First-principles data

DFT-r2SCAN run on FeN₄ (P1̄), (110) surface plane, 7.1 Å thin film finished: net moment = 0.30 μB per atom
vdW-DF2 run on Ti₂MoCu (P4/mmm), (110) surface plane, 8.9 Å thin film (remark: doubtful: it includes the strain energy of another functional's geometry) finished: surface energy = 1.69 J/m²
DFT-PBEsol run on TiPt₄ (Imma), (001) surface plane, 14.0 Å thin film finished: work function = 4.99 eV
DFT-HSE06 run on Sc₂AlN₃, (100) film, around 11 Å thick, {211} surface in the parent cubic setting, substitutional In on the outermost Sc sites (remark: doubtful: this k-mesh is coarse for a metal) finished: work function = 5.13 eV